Calculated properties

detailed balance with unit sticking on r2SCAN+rVV10//rev-vdW-DF2 predicts that Al(N(CH3)2)Cl2 adsorbed on Al/Co-terminated CoAl(110) (remark: the same calculation in rev-vdW-DF2 missed its lab check on binding energies; some starts fell apart, so it may be short-lived; the slab's lower magnetic state isn't used) has a log10 k_des (s⁻¹) at 200 °C of -8.0, a log10 k_des (s⁻¹) at 300 °C of -3.5 and a log10 k_des (s⁻¹) at 400 °C of -0.3.
detailed balance with unit sticking on rev-vdW-DF2 predicts that SiI2 adsorbate on Mo5Si3(110), Si-terminated (remark: this method missed its lab check on binding energies) has a log10 k_des (s⁻¹) at 200 °C of -11.7, a log10 k_des (s⁻¹) at 300 °C of -6.7 and a log10 k_des (s⁻¹) at 400 °C of -3.1.
detailed balance with unit sticking on optB88-vdW//rev-vdW-DF2 predicts that Al(N(CH3)2)Cl2(ads) on Al3Ta(110) with outermost Al layer (remark: the same calculation in rev-vdW-DF2 missed its lab check on binding energies) has a log10 k_des (s⁻¹) at 200 °C of -10.1, a log10 k_des (s⁻¹) at 300 °C of -5.2 and a log10 k_des (s⁻¹) at 400 °C of -1.7.
detailed balance with unit sticking on r2SCAN+rVV10//rev-vdW-DF2 predicts that CH2NH adsorbed on Cu(111) (remark: the same calculation in rev-vdW-DF2 missed its lab check on binding energies) has a log10 k_des (s⁻¹) at 200 °C of 6.9, a log10 k_des (s⁻¹) at 300 °C of 8.4 and a log10 k_des (s⁻¹) at 400 °C of 9.5.
detailed balance with unit sticking on optB88-vdW//rev-vdW-DF2 gives SiBr3Cl adsorbate on TaSi2(10-12), Si-terminated (remark: the same calculation in rev-vdW-DF2 missed its lab check on binding energies) a log10 k_des (s⁻¹) at 200 °C of 10.9, a log10 k_des (s⁻¹) at 300 °C of 11.9 and a log10 k_des (s⁻¹) at 400 °C of 12.5.
detailed balance with unit sticking on r2SCAN+rVV10//rev-vdW-DF2 gives Al(CH3CH(CH2)CH3)3 adsorbed on Al-terminated γ-TiAl(110) (remark: the same calculation in rev-vdW-DF2 missed its lab check on binding energies; some starts fell apart, so it may be short-lived; the slab's lower magnetic state isn't used) a log10 k_des (s⁻¹) at 200 °C of 6.6, a log10 k_des (s⁻¹) at 300 °C of 8.8 and a log10 k_des (s⁻¹) at 400 °C of 10.3.
detailed balance with unit sticking on RPBE//rev-vdW-DF2 gives HCHO adsorbed on Si-terminated hexagonal MoSi2(10-11) (remark: the same calculation in rev-vdW-DF2 missed its lab check on binding energies) a log10 k_des (s⁻¹) at 200 °C of 3.9, a log10 k_des (s⁻¹) at 300 °C of 6.2 and a log10 k_des (s⁻¹) at 400 °C of 7.8.
detailed balance with unit sticking on optB88-vdW//rev-vdW-DF2 predicts that NH3/Mo(110) (remark: the same calculation in rev-vdW-DF2 missed its lab check on binding energies) has a log10 k_des (s⁻¹) at 200 °C of 4.3, a log10 k_des (s⁻¹) at 300 °C of 6.2 and a log10 k_des (s⁻¹) at 400 °C of 7.5.
detailed balance with unit sticking on optB88-vdW//rev-vdW-DF2 predicts that Si2Cl6 adsorbed on the Co/Si-terminated CoSi(100) surface (remark: the same calculation in rev-vdW-DF2 missed its lab check on binding energies; some starts fell apart, so it may be short-lived) has a log10 k_des (s⁻¹) at 200 °C of -0.4, a log10 k_des (s⁻¹) at 300 °C of 2.7 and a log10 k_des (s⁻¹) at 400 °C of 4.8.
detailed balance with unit sticking on rev-vdW-DF2 gives adsorbed CH2CHCHCHCCH on Al-terminated θ-CuAl2(001) (remark: this method missed its lab check on binding energies) a log10 k_des (s⁻¹) at 200 °C of -13.2, a log10 k_des (s⁻¹) at 300 °C of -7.4 and a log10 k_des (s⁻¹) at 400 °C of -3.3.
detailed balance with unit sticking on r2SCAN+rVV10//rev-vdW-DF2 gives H2 adsorbed on the Al/Rh-terminated RhAl(110) surface (remark: the same calculation in rev-vdW-DF2 missed its lab check on binding energies) a log10 k_des (s⁻¹) at 200 °C of 7.3, a log10 k_des (s⁻¹) at 300 °C of 8.5 and a log10 k_des (s⁻¹) at 400 °C of 9.4.
detailed balance with unit sticking on optB88-vdW//rev-vdW-DF2 predicts that WOBr3/W(110) (remark: the same calculation in rev-vdW-DF2 missed its lab check on binding energies; a bond is so stretched that an adsorbate may be little more than its pieces; some starts fell apart, so it may be short-lived) has a log10 k_des (s⁻¹) at 200 °C of -35.3, a log10 k_des (s⁻¹) at 300 °C of -25.8 and a log10 k_des (s⁻¹) at 400 °C of -19.2.
detailed balance with unit sticking on r2SCAN+rVV10//rev-vdW-DF2 gives SiF2/Ir(111) (remark: the same calculation in rev-vdW-DF2 missed its lab check on binding energies) a log10 k_des (s⁻¹) at 200 °C of -22.5, a log10 k_des (s⁻¹) at 300 °C of -15.7 and a log10 k_des (s⁻¹) at 400 °C of -10.9.
detailed balance with unit sticking on r2SCAN+rVV10//rev-vdW-DF2 predicts that SiCl2F2 adsorbate on CoSi2(111), Si-terminated (remark: the same calculation in rev-vdW-DF2 missed its lab check on binding energies) has a log10 k_des (s⁻¹) at 200 °C of 13.0, a log10 k_des (s⁻¹) at 300 °C of 13.4 and a log10 k_des (s⁻¹) at 400 °C of 13.7.
detailed balance with unit sticking on rev-vdW-DF2 predicts that adsorbed Al(N(CH3)2)2[MeC(NMe)2] on the aluminum/iridium-terminated (110) surface of IrAl (Me-amd: N,N'-dimethylacetamidinate) (remark: this method missed its lab check on binding energies) has a log10 k_des (s⁻¹) at 200 °C of -5.6, a log10 k_des (s⁻¹) at 300 °C of -0.5 and a log10 k_des (s⁻¹) at 400 °C of 3.0.
detailed balance with unit sticking on RPBE//rev-vdW-DF2 gives CH3CN/Co(0001) (remark: the same calculation in rev-vdW-DF2 missed its lab check on binding energies) a log10 k_des (s⁻¹) at 200 °C of 9.9, a log10 k_des (s⁻¹) at 300 °C of 11.1 and a log10 k_des (s⁻¹) at 400 °C of 11.9.